Crystal  Symmetry  Case  Method  Remark  Total spin moment ms of the cell [μB]  Maximum site-projected spin moment [μB]
Cd₆HgS₄Se₃  R3m, No. 160  neutral Hg-on-S antisite defect (site 1 of 4), 42-atom simulation cell  DFT (r2SCAN)  doubtful  0.222  0.027